First-principles data

transition-state theory on optB88-vdW//r2SCAN+rVV10 gives the reaction O-H* + Ru(tmm)(CO)3 → O-Ru(CO)3(tmm·H)* (Ru(tmm)(CO)3 = tricarbonyl(trimethylenemethane)ruthenium) at a full inhibitor layer of benzoic acid (bound by PhCOOH + OH* → C7H5O2* + H2O; 0.7 per nm²) on methylated amorphous SiO2 (a model of SiOCH), with 2.8 Si-CH3 and 1.4 OH per nm² (1.45 nm² cell, gas at 10 Pa) (remark: not checked against measurements; one patch of a glass that a learned potential made; the product can fall back, so it assumes a further step that takes 1 s; the slab may have a lower form; with estimated vibrations) a log₁₀ of the net reaction rate per surface site (s⁻¹) at 150 °C, side reactions ignored of -16.4, a log₁₀ of the net reaction rate per surface site (s⁻¹) at 250 °C, side reactions ignored of -15.9 and a log₁₀ of the net reaction rate per surface site (s⁻¹) at 350 °C, side reactions ignored of -15.6.
transition-state theory on HSE06-D3(BJ)//r2SCAN+rVV10 gives the reaction [C2H4S2]H* + HfCl4 → [C2H4S2]HfCl3* + HCl at a full inhibitor layer of 1,2-ethanedithiol (bound by ethanedithiol + NH2* → C2H5S2* + NH3; 3.4 per nm²), less one molecule per cell, on amorphous Si3N4 with surface densities of 4.3 NH2 and 4.3 NH per nm² (1.16 nm² supercell, gas pressure 10 Pa) (remark: not checked against measurements; a lower path may exist; its edge-sharing tetrahedra may be unusually reactive; one patch of a glass that a learned potential made; the reference layer relaxed to a lower form; the slab has a lower form; with estimated vibrations) a log₁₀ of the net reaction rate per surface site (s⁻¹) at 150 °C, side reactions ignored of -6.4, a log₁₀ of the net reaction rate per surface site (s⁻¹) at 250 °C, side reactions ignored of -2.7 and a log₁₀ of the net reaction rate per surface site (s⁻¹) at 350 °C, side reactions ignored of -1.5.
transition-state theory on optB88-vdW//r2SCAN+rVV10 predicts that the reaction Hf(NMe2)4 → C8H23HfN4* + H* (by C-H scission; Hf(NMe2)4 = tetrakis(dimethylamido)hafnium) at a full inhibitor layer of methanethiol (bound by MeSH → CH3S* + ½ H2; 6.1 per nm²) on bare (111) face of copper (1.48 nm² supercell, gas pressure 10 Pa) (remark: not checked against measurements; an unconfirmed saddle; assumes that the H is carried off; other bonds change too; the inhibitors move aside, over an unknown barrier; with estimated vibrations) has a log₁₀ of the net reaction rate per surface site (s⁻¹) at 150 °C, side reactions ignored of -18.6, a log₁₀ of the net reaction rate per surface site (s⁻¹) at 250 °C, side reactions ignored of -16.1 and a log₁₀ of the net reaction rate per surface site (s⁻¹) at 350 °C, side reactions ignored of -14.3.
transition-state theory on rev-vdW-DF2//r2SCAN+rVV10 predicts that the reaction SiH3(NiPr2) → SiH3* + NiPr2* (SiH3(NiPr2) = (diisopropylamino)silane) at a full inhibitor layer of butanethiol (bound by BuSH → C4H9S* + ½ H2; 5.7 per nm²), less one molecule per cell, on bare (0001) face of ruthenium (1.57 nm² supercell, gas pressure 10 Pa) (remark: not checked against measurements; from a constrained structure, not a true saddle; the final products' energy is unknown; the inhibitors move aside, over an unknown barrier; with estimated vibrations) has a log₁₀ of the net reaction rate per surface site (s⁻¹) at 150 °C, side reactions ignored of -28.2, a log₁₀ of the net reaction rate per surface site (s⁻¹) at 250 °C, side reactions ignored of -23.0 and a log₁₀ of the net reaction rate per surface site (s⁻¹) at 350 °C, side reactions ignored of -19.4.
transition-state theory on rev-vdW-DF2//r2SCAN+rVV10 gives the reaction MoO2Cl2 → MoOCl* + O* + Cl* (in which further bonds part too) on bare (110) face of molybdenum (1.12 nm² supercell, gas pressure 10 Pa) (remark: this method missed its lab check on sticking probabilities; a higher saddle may lie on the way; a lower path may exist; a structure isn't fully relaxed; other bonds change too; the adsorbed molecule has a nearly broken bond; with estimated vibrations) a log₁₀ of the net reaction rate per surface site (s⁻¹) at 150 °C, side reactions ignored of 4.3, a log₁₀ of the net reaction rate per surface site (s⁻¹) at 250 °C, side reactions ignored of 4.2, a log₁₀ of the net reaction rate per surface site (s⁻¹) at 350 °C, side reactions ignored of 4.2 and a log₁₀ of the net reaction rate per surface site (s⁻¹) at 450 °C, side reactions ignored of 4.1.
transition-state theory on ωB97M-V//r2SCAN+rVV10 predicts that the reaction O-[C3H9Si]* + HfCpCl3 → O-Hf(C5H5)Cl2* + [C3H9Si]Cl (HfCpCl3 = trichloro(cyclopentadienyl)hafnium) at a full inhibitor layer of (dimethylamino)trimethylsilane (bound by SiMe3(NMe2) + H* → SiC3H9* + C2H7N; 2.5 per nm²) on amorphous HfO2 with 6.7 OH per nm² (1.19 nm² cell, gas at 10 Pa) (remark: not checked against measurements; from a constrained structure, not a true saddle; one patch of a glass that a learned potential made; the products lie above the transition state; with estimated vibrations) has a log₁₀ of the net reaction rate per surface site (s⁻¹) at 150 °C, side reactions ignored of -0.4, a log₁₀ of the net reaction rate per surface site (s⁻¹) at 250 °C, side reactions ignored of 0.3 and a log₁₀ of the net reaction rate per surface site (s⁻¹) at 350 °C, side reactions ignored of 0.6.
transition-state theory on optB88-vdW//r2SCAN+rVV10 predicts that the reaction [C4H9N]H* + Ru(EtCp)2 → [C4H9N]Ru(EtCp)* + EtCpH (Ru(EtCp)2 = bis(ethylcyclopentadienyl)ruthenium) at a full inhibitor layer of butylamine (bound by BuNH2 → C4H10N* + ½ H2; 5.6 per nm²), less one molecule per cell, on TiN (100), bare (1.78 nm² supercell, gas pressure 10 Pa) (remark: not checked against measurements; a lower path may exist; from a constrained structure, not a true saddle; the final products' energy is unknown; with estimated vibrations) has a log₁₀ of the net reaction rate per surface site (s⁻¹) at 150 °C, side reactions ignored of -63.5, a log₁₀ of the net reaction rate per surface site (s⁻¹) at 250 °C, side reactions ignored of -51.6 and a log₁₀ of the net reaction rate per surface site (s⁻¹) at 350 °C, side reactions ignored of -43.4.
transition-state theory on HSE06-D3(BJ)//r2SCAN+rVV10 gives the reaction O-H* + MoO2Cl2 → O-MoOCl2(OH)* at a full inhibitor layer of butylphosphonic acid (bound by BuPO3H2 + OH* → PC4H10O3* + H2O; 4.7 per nm²), less one molecule per cell, on amorphous Ta2O5 with 4.7 OH per nm² (1.27 nm² cell, gas at 10 Pa) (remark: not checked against measurements; a surface atom is drawn up, over an unknown barrier; an unconfirmed saddle; one patch of a glass that a learned potential made; the product can fall back, so it assumes a further step that takes 1 s; the reference layer relaxed to a lower form; the slab has a lower form; with estimated vibrations) a log₁₀ of the net reaction rate per surface site (s⁻¹) at 250 °C, side reactions ignored of -13.2, a log₁₀ of the net reaction rate per surface site (s⁻¹) at 400 °C, side reactions ignored of -13.4 and a log₁₀ of the net reaction rate per surface site (s⁻¹) at 550 °C, side reactions ignored of -13.4.
transition-state theory on optB88-vdW//r2SCAN+rVV10 gives the reaction HfCl4 → HfCl3* + Cl* at a full inhibitor layer of trimethylamine (bound by NMe3 → C3H8N* + ½ H2; 3.4 per nm²), less one molecule per cell, on bare (110) face of tungsten (1.48 nm² supercell, gas pressure 10 Pa) (remark: not checked against measurements; the inhibitors move aside, over an unknown barrier; the product can fall back, so it assumes a further step that takes 1 s; with estimated vibrations) a log₁₀ of the net reaction rate per surface site (s⁻¹) at 150 °C, side reactions ignored of 2.6, a log₁₀ of the net reaction rate per surface site (s⁻¹) at 250 °C, side reactions ignored of -0.5 and a log₁₀ of the net reaction rate per surface site (s⁻¹) at 350 °C, side reactions ignored of -2.7.
transition-state theory on rev-vdW-DF2//r2SCAN+rVV10 predicts that the reaction Ru(EtCp)2 → C14H17Ru* + H* (by C-H scission, and then H2O leaves to the gas; Ru(EtCp)2 = bis(ethylcyclopentadienyl)ruthenium) at a full inhibitor layer of bis(dimethylamino)dimethylsilane (bound by SiMe2(NMe2)2 + H* → SiC4H12N* + C2H7N; 1.4 per nm²), less one molecule per cell, on Cu2O(100) with 5.6 bridging OH per nm² (a model of copper's native oxide) (1.43 nm² cell, gas at 10 Pa) (remark: not checked against measurements; with estimated vibrations) has a log₁₀ of the net reaction rate per surface site (s⁻¹) at 150 °C, side reactions ignored of -6.3, a log₁₀ of the net reaction rate per surface site (s⁻¹) at 250 °C, side reactions ignored of -5.3 and a log₁₀ of the net reaction rate per surface site (s⁻¹) at 350 °C, side reactions ignored of -4.5.
transition-state theory on HSE06-D3(BJ)//r2SCAN+rVV10 gives the reaction Si-H* + GeH4 → Si-GeH3* + H2 on Si0.5Ge0.5(100)-(2×1), with one H on each dimer atom (1.22 nm² cell, gas at 10 Pa) (remark: r2SCAN+rVV10 missed its lab check on sticking probabilities; one random arrangement of the alloy; other bonds change too; with estimated vibrations) a log₁₀ of the net reaction rate per surface site (s⁻¹) at 150 °C, side reactions ignored of -21.3, a log₁₀ of the net reaction rate per surface site (s⁻¹) at 250 °C, side reactions ignored of -16.7, a log₁₀ of the net reaction rate per surface site (s⁻¹) at 350 °C, side reactions ignored of -13.6 and a log₁₀ of the net reaction rate per surface site (s⁻¹) at 450 °C, side reactions ignored of -11.3.
transition-state theory on rev-vdW-DF2//r2SCAN+rVV10 predicts that the reaction RuCpEt(CO)2 → Ru(C5H5)(CO)2* + Et* (RuCpEt(CO)2 = dicarbonyl(cyclopentadienyl)(ethyl)ruthenium) on amorphous WO3 with 4.1 × 10¹⁴ OH/cm² (model of W native oxide) (1.46 nm² supercell, gas pressure 10 Pa) (remark: this method missed its lab check on sticking probabilities; from a constrained structure, not a true saddle; one patch of a glass that a learned potential made; the product can fall back, so it assumes a further step that takes 1 s; with estimated vibrations) has a log₁₀ of the net reaction rate per surface site (s⁻¹) at 150 °C, side reactions ignored of -16.2, a log₁₀ of the net reaction rate per surface site (s⁻¹) at 250 °C, side reactions ignored of -15.8, a log₁₀ of the net reaction rate per surface site (s⁻¹) at 350 °C, side reactions ignored of -15.5 and a log₁₀ of the net reaction rate per surface site (s⁻¹) at 450 °C, side reactions ignored of -15.3.
transition-state theory on rev-vdW-DF2//r2SCAN+rVV10 predicts that the reaction Ru(tmm)(CO)3 → C7H5O3Ru* + H* (by C-H scission; Ru(tmm)(CO)3 = tricarbonyl(trimethylenemethane)ruthenium) at a full inhibitor layer of 3-hexyne (bound by hexyne → C6H9* + ½ H2; 3.4 per nm²) on bare Co(0001) (1.47 nm² cell, gas at 10 Pa) (remark: not checked against measurements; assumes that the H is carried off; from a constrained structure, not a true saddle; the top may be a constrained point on the way into the layer; with estimated vibrations) has a log₁₀ of the net reaction rate per surface site (s⁻¹) at 150 °C, side reactions ignored of -27.1, a log₁₀ of the net reaction rate per surface site (s⁻¹) at 250 °C, side reactions ignored of -22.4 and a log₁₀ of the net reaction rate per surface site (s⁻¹) at 350 °C, side reactions ignored of -19.1.
transition-state theory on rev-vdW-DF2//r2SCAN+rVV10 gives the reaction O-H* + MoCl5 → O-MoCl4* + HCl at a full inhibitor layer of iodoethane (bound by EtI + H* → C2H5* + HI; 4.5 per nm²), less one molecule per cell, on amorphous Al2O3 film surface with an areal OH density of 7.2/nm² (1.11 nm² supercell, gas pressure 10 Pa) (remark: not checked against measurements; one patch of a glass that a learned potential made; the slab has a lower form; with estimated vibrations) a log₁₀ of the net reaction rate per surface site (s⁻¹) at 250 °C, side reactions ignored of -2.3, a log₁₀ of the net reaction rate per surface site (s⁻¹) at 400 °C, side reactions ignored of -2.0 and a log₁₀ of the net reaction rate per surface site (s⁻¹) at 550 °C, side reactions ignored of -1.8.
transition-state theory on ωB97M-V//r2SCAN+rVV10 gives the reaction O-H* + Ru(tmm)(CO)3 → O-Ru(CO)3(tmm·H)* (Ru(tmm)(CO)3 = tricarbonyl(trimethylenemethane)ruthenium) at a full inhibitor layer of acetylacetone (enol) (bound by Hacac + OH* → C5H7O2* + H2O; 3.0 per nm²) on hydroxylated monoclinic ZrO2(-111), with 4.5 bridging OH per nm² (1.33 nm² cell, gas at 10 Pa) (remark: not checked against measurements; from a constrained structure, not a true saddle; the final products' energy is unknown; with estimated vibrations) a log₁₀ of the net reaction rate per surface site (s⁻¹) at 150 °C, side reactions ignored of -38.2, a log₁₀ of the net reaction rate per surface site (s⁻¹) at 250 °C, side reactions ignored of -31.0 and a log₁₀ of the net reaction rate per surface site (s⁻¹) at 350 °C, side reactions ignored of -26.0.
transition-state theory on HSE06-D3(BJ)//r2SCAN+rVV10 gives the reaction O-H* + Ru(tmm)(CO)3 → O-Ru(CO)3(tmm·H)* (Ru(tmm)(CO)3 = tricarbonyl(trimethylenemethane)ruthenium) at a full inhibitor layer of (dimethylamino)trimethylsilane (bound by SiMe3(NMe2) + H* → SiC3H9* + C2H7N; 3.4 per nm²), less one molecule per cell, on amorphous TiO2 film surface with an areal OH density of 4.1/nm² (1.46 nm² supercell, gas pressure 10 Pa) (remark: not checked against measurements; one patch of a glass that a learned potential made; the product can fall back, so it assumes a further step that takes 1 s; with estimated vibrations) a log₁₀ of the net reaction rate per surface site (s⁻¹) at 150 °C, side reactions ignored of -5.6, a log₁₀ of the net reaction rate per surface site (s⁻¹) at 250 °C, side reactions ignored of -7.2 and a log₁₀ of the net reaction rate per surface site (s⁻¹) at 350 °C, side reactions ignored of -8.3.